Relaxed structures from a DFT study of H on N's site at the threading screw (c-type) dislocation in AlN (P63mc)

They can include metastable forms and reference structures, such as a clean host or a free molecule. Learned potentials proposed many of the starting structures, and made any amorphous part.

The defect in the dipole's cell (Al336HN335, charge +1, net moment 1 μB), relaxed in r2SCAN:
672
Lattice="17.0646 -18.8737 2.4891 20.2065 18.8737 -2.4891 0 0 9.9566" pbc="T T T"
N 26.646 11.679 -1.413
N 17.383 11.666 -1.331
N 15.863 14.311 -1.329
N 20.462 11.692 -1.204
N 23.555 11.694 -1.233
N 18.918 14.403 -1.102
N 22.013 14.403 -1.051
Al 14.228 9.887 -1.02
Al 26.672 9.879 -0.866
Al 15.798 7.22 -0.822
Al 17.354 9.876 -0.764
Al 15.808 12.526 -0.826
N 20.467 17.11 -0.803
Al 25.11 7.195 -0.734
Al 20.454 9.887 -0.651
Al 23.561 9.89 -0.685
Al 25.122 12.579 -0.673
Al 17.344 4.502 -0.553
Al 18.898 7.187 -0.643
Al 22.004 7.191 -0.613
Al 18.905 12.581 -0.623
Al 22.012 12.585 -0.573
Al 20.448 4.496 -0.458
Al 23.561 4.498 -0.504
Al 17.356 15.273 -0.521
Al 20.464 15.279 -0.394
Al 18.9 1.807 -0.226
Al 22.011 1.805 -0.213
N 4.913 4.514 -0.111
N 31.067 1.749 -0.01
Al 23.549 -0.877 0.128
Al 1.802 0.889 0.083
Al 4.899 0.888 0.086
Al 35.955 0.887 0.127
N 7.979 4.623 0.094
Al 14.12 -0.925 0.2
Al 7.941 0.932 0.248
Al 32.749 0.927 0.238
N 9.334 2.081 0.172
N 32.794 4.471 0.209
Al 26.66 -0.893 0.279
N 9.597 7.218 0.401
Al 15.768 -3.583 0.495
Al 25.079 -3.576 0.541
Al 6.454 3.602 0.477
N 11.154 9.905 0.546
N 11.068 -4.506 0.602
N 11.158 4.511 0.587
N 29.794 -4.482 0.687
Al 11.062 1.502 0.673
N 29.686 4.476 0.699
Al 12.667 -3.532 0.825
Al 29.848 -1.413 0.808
Al 7.978 6.356 0.806
N 12.707 7.21 0.761
Al 26.619 -6.301 0.899
Al 28.129 -3.649 0.937
Al 31.278 3.487 0.9
Al 9.447 3.777 0.88
N 28.185 7.183 0.894
N 14.257 9.901 0.881
N 12.873 1.964 1.038
N 26.634 9.873 1.033
N 7.981 -4.488 1.057
N 14.279 4.556 1.098
N 15.815 7.211 1.079
N 17.363 9.894 1.135
N 15.815 12.586 1.07
Al 11.132 -6.29 1.181
N 31.587 -1.981 1.169
N 9.567 -1.735 1.222
N 26.607 4.493 1.153
Al 11.115 6.308 1.167
N 25.077 7.19 1.162
N 23.54 9.896 1.215
N 25.094 12.595 1.23
Al 9.574 -8.996 1.325
Al 29.737 -6.292 1.275
N 4.906 -4.476 1.347
N 17.344 4.472 1.347
Al 29.776 6.27 1.293
N 18.9 7.18 1.257
N 21.992 7.184 1.289
Al 12.669 9 1.319
N 20.45 9.894 1.25
N 18.908 12.605 1.277
N 22 12.603 1.327
N 28.132 1.766 1.379
N 20.44 4.471 1.443
N 23.537 4.475 1.399
N 17.358 15.308 1.376
Al 9.568 -3.618 1.511
N 6.434 -1.774 1.526
Al 28.222 8.979 1.475
Al 14.225 11.684 1.475
N 20.456 15.305 1.505
Al 8.02 -6.302 1.554
Al 31.363 -3.711 1.64
N 34.446 -1.745 1.616
N 15.768 1.747 1.581
N 25.064 1.77 1.597
Al 12.701 3.683 1.559
Al 14.233 6.344 1.577
Al 15.787 9.003 1.623
N 3.358 -1.768 1.666
N 18.88 1.766 1.675
N 21.985 1.768 1.689
Al 28.185 3.659 1.651
Al 26.652 6.31 1.658
Al 25.103 8.988 1.727
Al 17.35 11.677 1.75
Al 26.655 11.651 1.67
Al 15.798 14.354 1.748
Al 17.332 6.294 1.816
Al 18.895 8.984 1.803
Al 22 8.99 1.84
Al 23.557 11.685 1.845
Al 6.473 -3.608 1.916
Al 15.768 3.605 1.916
Al 20.442 6.291 1.919
Al 23.548 6.297 1.874
Al 20.451 11.685 1.873
N 17.306 -0.932 1.994
N 20.434 -0.924 1.987
N 23.553 -0.927 2.03
N 1.799 0.929 1.984
N 4.902 0.934 1.992
N 35.949 0.936 2.023
Al 25.096 3.612 1.988
Al 18.898 14.38 1.974
Al 22.008 14.379 2.027
Al 3.365 -3.598 2.074
N 14.096 -0.978 2.12
N 7.947 0.945 2.113
Al 18.879 3.599 2.08
Al 21.988 3.601 2.101
N 26.652 -0.959 2.154
Al 7.887 -0.883 2.222
Al 32.861 -0.912 2.24
Al 10.673 -0.714 2.205
Al 14.133 0.945 2.189
N 32.742 0.998 2.158
N 18.863 -14.373 2.327
N 18.874 -3.612 2.262
N 21.992 -3.609 2.282
Al 4.9 -0.907 2.333
Al 29.34 0.768 2.265
Al 17.312 0.908 2.339
Al 26.523 0.89 2.3
Al 20.458 17.07 2.275
N 15.732 -14.379 2.419
N 20.43 -6.292 2.442
N 15.753 -3.621 2.391
N 25.104 -3.61 2.438
Al 1.813 -0.905 2.372
Al 35.986 -0.902 2.371
Al 20.426 0.909 2.376
Al 23.519 0.915 2.376
N 10.975 1.003 2.437
N 6.473 3.627 2.384
N 17.308 -11.691 2.512
N 20.424 -11.675 2.483
N 18.871 -8.989 2.52
N 17.316 -6.302 2.493
N 23.548 -6.29 2.543
N 29.656 -0.955 2.538
N 23.523 -11.635 2.604
N 15.759 -9.01 2.632
N 21.981 -8.97 2.554
N 14.184 -11.695 2.691
N 25.103 -8.975 2.738
N 14.206 -6.345 2.692
N 12.638 -3.685 2.731
Al 15.741 -1.771 2.729
Al 18.87 -1.782 2.668
Al 21.983 -1.781 2.687
Al 3.356 1.787 2.67
N 9.551 3.704 2.739
N 8.024 6.335 2.706
N 26.659 -6.291 2.797
N 28.199 -3.609 2.832
Al 25.087 -1.779 2.801
Al 6.436 1.791 2.772
Al 34.401 1.781 2.773
N 31.276 3.673 2.799
Al 17.313 -15.291 2.869
Al 20.42 -15.29 2.851
N 12.637 -9.002 2.888
Al 20.428 -4.476 2.917
Al 14.201 -15.297 3.037
Al 18.873 -12.595 3.03
N 11.066 -11.694 3.001
Al 17.326 -4.482 2.968
Al 23.53 -4.476 3.009
Al 9.491 1.857 3.043
Al 4.908 4.492 2.964
Al 15.768 -12.6 3.132
Al 21.97 -12.58 3.077
Al 17.33 -9.901 3.143
Al 20.426 -9.884 3.107
Al 18.879 -7.185 3.072
Al 21.975 -7.172 3.101
N 11.084 -6.307 3.082
N 11.156 6.286 3.068
Al 23.516 -9.86 3.223
N 9.533 -8.997 3.223
Al 15.787 -7.211 3.194
N 29.776 -6.27 3.174
Al 14.241 -4.543 3.177
Al 28.187 -1.785 3.177
Al 7.976 4.53 3.225
N 29.733 6.292 3.194
N 12.706 8.98 3.22
Al 14.223 -9.903 3.325
Al 25.076 -7.179 3.281
Al 26.614 -4.487 3.281
Al 12.726 -1.962 3.318
Al 32.885 4.53 3.252
Al 12.657 -12.607 3.377
N 9.426 -3.724 3.381
Al 31.389 1.961 3.391
N 28.191 8.985 3.376
N 14.26 11.677 3.373
Al 26.631 -9.869 3.476
Al 12.677 -7.209 3.479
N 7.958 -6.332 3.455
N 31.332 -3.579 3.523
N 12.668 3.527 3.456
N 28.068 3.735 3.507
N 14.247 6.276 3.471
Al 9.563 7.2 3.472
N 15.807 8.979 3.522
Al 11.12 -9.905 3.627
Al 28.183 -7.18 3.591
N 26.603 6.334 3.557
N 25.079 8.997 3.627
Al 11.12 9.893 3.626
N 17.37 11.676 3.647
N 26.636 11.669 3.571
N 15.834 14.364 3.636
Al 11.101 -4.517 3.667
Al 11.072 4.502 3.685
N 17.347 6.269 3.715
N 18.907 8.975 3.702
N 21.996 8.985 3.741
N 23.549 11.701 3.746
Al 9.568 -7.213 3.84
Al 29.718 -4.498 3.769
N 6.431 -3.575 3.826
N 10.966 -1.371 3.801
N 15.784 3.563 3.807
Al 29.756 4.512 3.78
N 20.444 6.273 3.819
N 23.533 6.279 3.776
N 20.457 11.693 3.774
N 29.613 1.387 3.875
N 25.071 3.579 3.895
Al 12.66 7.193 3.85
N 18.91 14.401 3.877
N 22.01 14.407 3.929
N 3.343 -3.571 3.974
N 18.884 3.572 3.978
N 21.981 3.572 4
Al 28.216 7.202 3.964
Al 14.224 9.881 3.96
N 7.907 -0.865 4.069
N 32.847 -0.849 4.14
N 14.123 0.866 4.103
Al 26.662 9.878 4.116
Al 15.794 12.555 4.136
Al 7.97 -4.595 4.173
Al 9.289 -2.055 4.205
N 4.885 -0.873 4.233
N 17.308 0.876 4.232
N 26.549 0.868 4.155
Al 14.195 4.488 4.151
Al 15.774 7.19 4.156
Al 25.086 7.224 4.248
Al 17.341 9.876 4.211
N 20.463 17.108 4.174
Al 31.304 -1.85 4.28
N 1.801 -0.875 4.271
N 35.971 -0.872 4.265
N 20.426 0.88 4.274
N 23.519 0.88 4.275
Al 12.453 1.764 4.257
Al 27.945 2.058 4.311
Al 26.601 4.603 4.269
Al 18.884 7.186 4.333
Al 20.446 9.888 4.328
Al 23.551 9.9 4.295
Al 25.119 12.584 4.306
Al 4.905 -4.502 4.425
Al 17.311 4.493 4.422
Al 21.99 7.196 4.366
Al 18.9 12.58 4.355
Al 22.008 12.589 4.406
Al 20.428 4.497 4.52
Al 23.532 4.507 4.476
Al 17.348 15.27 4.458
N 15.807 -1.826 4.625
N 18.897 -1.81 4.567
N 22.012 -1.808 4.586
N 3.384 1.814 4.571
Al 15.704 1.802 4.601
Al 20.461 15.279 4.584
Al 6.436 -1.806 4.664
N 25.156 -1.803 4.7
Al 34.398 -1.804 4.664
N 6.52 1.814 4.673
Al 18.858 1.807 4.745
Al 25.057 1.823 4.724
N 34.463 1.833 4.665
N 17.31 -15.256 4.769
N 20.426 -15.257 4.751
N 20.446 -4.495 4.818
Al 3.353 -1.805 4.751
Al 21.97 1.811 4.774
N 14.189 -15.248 4.93
N 18.876 -12.574 4.93
N 17.334 -4.508 4.868
N 23.571 -4.489 4.912
N 9.701 1.863 4.9
N 4.939 4.505 4.867
N 15.758 -12.575 5.031
N 21.987 -12.563 4.979
N 17.328 -9.897 5.043
N 20.437 -9.878 5.008
N 18.886 -7.193 4.972
N 21.999 -7.179 5.002
N 23.546 -9.863 5.123
N 15.788 -7.232 5.093
N 14.268 -4.619 5.073
N 28.388 -1.75 5.1
Al 17.347 -0.884 5.066
Al 20.443 -0.883 5.064
Al 23.553 -0.878 5.102
Al 1.828 0.89 5.063
Al 4.939 0.885 5.076
Al 36.009 0.891 5.097
N 8.058 4.523 5.116
Al 17.317 -17.085 5.172
N 14.207 -9.885 5.224
N 25.116 -7.184 5.18
N 26.693 -4.489 5.177
N 12.914 -2.078 5.151
Al 14.306 -0.929 5.226
Al 26.688 -0.86 5.24
Al 8.131 0.927 5.177
N 31.583 2.08 5.207
N 32.9 4.608 5.152
N 12.645 -12.548 5.269
Al 18.888 -3.578 5.341
Al 32.984 0.942 5.293
Al 18.874 -14.391 5.405
N 26.667 -9.878 5.375
N 12.648 -7.212 5.381
Al 21.991 -3.575 5.361
N 9.611 7.205 5.371
Al 15.771 -14.392 5.499
N 11.089 -9.895 5.528
N 28.23 -7.191 5.49
Al 20.433 -6.275 5.52
Al 15.791 -3.598 5.457
Al 25.097 -3.569 5.525
Al 6.479 3.585 5.472
N 11.156 9.896 5.526
Al 17.331 -11.697 5.59
Al 20.426 -11.684 5.56
Al 18.882 -8.985 5.597
Al 21.976 -8.971 5.635
Al 17.338 -6.289 5.567
Al 23.536 -6.273 5.622
N 11.089 -4.507 5.566
N 11.179 4.507 5.579
Al 23.513 -11.662 5.691
Al 15.793 -9.008 5.711
N 9.538 -7.205 5.741
N 29.797 -4.51 5.662
Al 11.185 -1.501 5.652
Al 29.882 1.462 5.714
N 29.743 4.502 5.676
N 12.704 7.197 5.747
Al 14.23 -11.681 5.764
Al 25.081 -8.977 5.815
Al 14.267 -6.353 5.785
Al 9.58 3.533 5.803
Al 8.018 6.3 5.777
Al 26.637 -6.282 5.871
Al 12.8 -3.775 5.86
Al 28.201 -3.574 5.893
N 28.188 7.202 5.866
N 14.258 9.888 5.859
Al 12.677 -9 5.965
N 9.376 -1.961 6.017
Al 31.449 3.749 5.956
N 14.267 4.487 6.034
N 26.645 9.897 6.016
N 15.831 12.558 6.035
Al 11.124 -11.684 6.086
Al 11.13 -6.305 6.146
N 7.967 -4.552 6.077
N 28.078 1.943 6.132
N 15.808 7.19 6.052
N 25.079 7.209 6.148
N 17.365 9.879 6.11
N 31.323 -1.832 6.178
N 12.681 1.737 6.199
N 26.614 4.547 6.17
Al 11.113 6.288 6.157
N 18.901 7.178 6.234
N 20.453 9.893 6.229
N 23.543 9.905 6.195
N 25.105 12.607 6.206
Al 9.574 -8.995 6.301
Al 29.735 -6.294 6.263
N 4.902 -4.469 6.325
N 17.344 4.476 6.325
Al 29.781 6.3 6.262
N 21.994 7.185 6.267
Al 12.672 8.989 6.298
N 18.913 12.599 6.256
N 22.006 12.605 6.306
N 20.445 4.472 6.421
N 23.542 4.476 6.376
Al 14.233 11.67 6.447
N 17.371 15.305 6.367
Al 9.545 -3.68 6.538
Al 29.703 -1.053 6.516
N 15.816 1.775 6.505
Al 12.679 3.617 6.488
Al 14.227 6.299 6.53
Al 28.229 8.995 6.454
N 20.469 15.305 6.483
Al 8.012 -6.341 6.557
Al 31.311 -3.652 6.556
N 34.417 -1.77 6.561
N 6.48 -1.744 6.56
N 18.896 1.77 6.646
N 25.122 1.763 6.62
Al 28.198 3.68 6.625
Al 15.786 8.987 6.596
Al 26.678 11.686 6.648
N 3.368 -1.763 6.652
N 22.003 1.77 6.673
Al 26.658 6.344 6.656
Al 25.109 9.006 6.709
Al 17.36 11.658 6.726
Al 15.834 14.295 6.729
Al 17.334 6.294 6.794
Al 18.899 8.98 6.78
Al 22.005 8.992 6.819
Al 23.567 11.693 6.823
Al 6.478 -3.602 6.895
Al 15.775 3.609 6.894
Al 20.445 6.291 6.897
Al 23.553 6.3 6.852
Al 20.459 11.684 6.851
N 17.346 -0.931 6.972
N 20.447 -0.923 6.965
N 23.552 -0.926 6.999
N 1.822 0.929 6.963
N 4.945 0.936 6.971
N 35.988 0.935 6.999
Al 25.11 3.618 6.966
Al 18.914 14.374 6.955
Al 22.022 14.382 7.005
N 17.338 -17.056 7.07
Al 3.366 -3.595 7.057
N 14.302 -0.942 7.091
N 26.661 -0.927 7.13
N 32.949 0.923 7.141
N 8.154 0.981 7.098
Al 18.886 3.601 7.055
Al 21.997 3.602 7.082
N 18.886 -3.611 7.242
Al 8.114 -0.942 7.167
Al 32.887 -0.902 7.217
Al 11.574 0.717 7.182
Al 14.362 0.885 7.2
Al 26.753 0.981 7.249
N 18.882 -14.372 7.306
N 21.997 -3.608 7.262
Al 4.934 -0.904 7.316
Al 35.977 -0.904 7.336
N 30.033 0.553 7.289
Al 17.351 0.911 7.313
Al 20.487 17.073 7.252
N 15.767 -14.364 7.398
N 20.437 -6.295 7.421
N 15.775 -3.623 7.363
N 25.111 -3.604 7.423
N 11.274 -1 7.415
Al 1.818 -0.904 7.35
Al 20.445 0.911 7.353
Al 23.561 0.916 7.35
N 6.494 3.624 7.368
N 17.322 -11.684 7.49
N 20.437 -11.679 7.462
N 18.879 -8.99 7.498
N 21.99 -8.98 7.534
N 17.326 -6.304 7.469
N 23.552 -6.293 7.522
N 23.548 -11.668 7.588
N 15.771 -8.996 7.612
Al 3.379 1.787 7.645
N 14.216 -11.651 7.666
N 25.105 -8.989 7.714
N 14.223 -6.33 7.685
N 12.695 -3.7 7.719
Al 18.892 -1.782 7.651
Al 21.99 -1.779 7.666
Al 6.507 1.774 7.707
N 9.609 3.686 7.708
N 8.037 6.346 7.669
Al 17.334 -15.29 7.85
Al 20.439 -15.291 7.829
N 26.654 -6.32 7.767
N 28.197 -3.692 7.787
Al 15.812 -1.787 7.751
Al 25.079 -1.757 7.763
Al 34.447 1.773 7.792
N 31.296 3.565 7.814
N 12.644 -8.987 7.866
Al 17.338 -4.487 7.944
Al 20.434 -4.479 7.896
Al 4.918 4.485 7.946
Al 14.236 -15.275 8.001
Al 18.883 -12.594 8.009
N 11.086 -11.668 7.99
N 11.089 -6.281 8.048
Al 23.532 -4.475 7.986
Al 12.756 -1.854 8.023
Al 31.305 1.653 8.04
Al 15.782 -12.587 8.108
Al 21.982 -12.59 8.059
Al 17.337 -9.897 8.123
Al 20.431 -9.888 8.086
Al 18.885 -7.186 8.05
Al 21.98 -7.178 8.08
N 11.161 6.308 8.059
Al 23.526 -9.881 8.201
N 9.538 -8.974 8.202
Al 15.798 -7.204 8.181
N 29.782 -6.283 8.165
Al 14.27 -4.526 8.205
Al 26.602 -4.529 8.246
Al 28.025 -1.906 8.154
Al 8.004 4.544 8.154
N 29.735 6.249 8.164
N 12.708 8.994 8.198
Al 14.237 -9.878 8.307
Al 25.072 -7.196 8.257
Al 9.521 1.963 8.295
Al 32.881 4.457 8.274
N 14.265 11.68 8.347
Al 12.705 -12.538 8.37
N 9.578 -3.524 8.436
N 12.821 3.726 8.358
N 14.287 6.332 8.431
N 28.196 8.969 8.354
Al 26.633 -9.883 8.453
Al 12.682 -7.195 8.452
N 7.998 -6.273 8.452
N 31.394 -3.637 8.453
N 28.194 3.511 8.532
Al 9.565 7.206 8.455
N 15.819 8.997 8.497
Al 11.125 -9.884 8.609
Al 28.184 -7.189 8.571
Al 11.144 4.516 8.644
N 26.643 6.275 8.55
N 25.095 8.982 8.606
Al 11.12 9.895 8.603
Al 11.173 -4.499 8.665
Al 29.746 -4.503 8.739
N 17.361 6.278 8.697
N 18.916 8.973 8.682
N 22.004 8.981 8.719
Al 9.585 -7.19 8.832
N 6.462 -3.56 8.787
N 11.282 1.374 8.778
N 15.817 3.577 8.804
Al 29.809 4.463 8.76
N 20.456 6.271 8.797
N 23.547 6.271 8.751
Al 12.677 7.209 8.816
N 25.098 3.564 8.86
N 3.362 -3.569 8.955
N 14.343 0.868 9.048
N 18.907 3.572 8.955
N 22.003 3.57 8.981
Al 28.233 7.182 8.954
Al 8.051 -4.486 9.131
N 8.123 -0.862 9.082
N 33.003 -0.843 9.094
Al 9.788 -1.764 9.238
H 30.327 -1.062 9.157
N 1.827 -0.874 9.248
N 4.941 -0.871 9.209
N 36.016 -0.866 9.235
N 17.368 0.876 9.213
N 23.575 0.874 9.245
N 26.748 0.873 9.166
Al 12.959 2.055 9.182
Al 26.672 4.502 9.225
Al 14.277 4.595 9.15
Al 31.68 -2.018 9.315
N 20.459 0.879 9.252
Al 4.935 -4.489 9.401
N 3.352 1.816 9.544
Al 28.296 1.85 9.461
Al 6.542 -1.799 9.579
N 18.876 -1.808 9.552
N 22.005 -1.805 9.567
N 6.441 1.831 9.603
Al 15.814 1.808 9.642
Al 25.146 1.809 9.65
N 20.438 -15.256 9.729
Al 3.39 -1.802 9.72
N 15.733 -1.811 9.653
N 25.135 -1.803 9.665
Al 34.482 -1.795 9.673
N 34.353 1.809 9.698
N 17.32 -15.258 9.75
N 17.31 -4.501 9.847
N 20.435 -4.493 9.796
N 14.201 -15.265 9.904
N 18.877 -12.573 9.909
N 23.557 -4.493 9.887
N 12.552 -1.861 9.88
N 15.757 -12.576 10.008
N 21.991 -12.568 9.959
N 17.319 -9.889 10.023
N 20.434 -9.878 9.987
N 18.875 -7.189 9.952
N 21.992 -7.18 9.98
N 28.209 -1.905 10.009
Al 20.434 -0.883 10.044
N 23.543 -9.866 10.099
N 15.762 -7.206 10.079
N 14.19 -4.522 10.096
N 26.654 -4.532 10.147
Al 17.314 -0.882 10.055
Al 17.334 -17.089 10.154
N 14.199 -9.893 10.207
N 25.104 -7.195 10.157
N 12.643 -12.596 10.271
Al 18.874 -3.578 10.32
Al 21.981 -3.575 10.34
Al 18.88 -14.391 10.383
N 26.666 -9.875 10.354
N 12.634 -7.206 10.351
Al 15.771 -14.394 10.472
Al 20.427 -11.685 10.539
N 11.086 -9.905 10.507
N 28.224 -7.187 10.472
Al 20.427 -6.274 10.499
Al 17.327 -11.694 10.568
Al 18.877 -8.984 10.576
Al 21.973 -8.971 10.611
Al 17.326 -6.282 10.55
Al 23.529 -6.275 10.599
Al 23.519 -11.664 10.661
Al 15.779 -8.997 10.692
N 9.541 -7.201 10.728
Al 14.225 -11.697 10.751
Al 25.076 -8.981 10.793
Al 14.226 -6.301 10.757
Al 12.672 -8.996 10.945
Al 11.12 -11.702 11.061
N 17.298 -17.06 12.055
